compound & space group & functional & result \\
\hline
Cd2AsI & Pmn21, No. 31 & HSE06 hybrid DFT & computed direct band gap 0.52 eV; computed band gap with SOC 0.51 eV \\
hexagonal Sb2Te & P-3m1, No. 164 & r²SCAN+rVV10, from the Fermi surface & ⟨ω_p⟩ 1.11 eV \\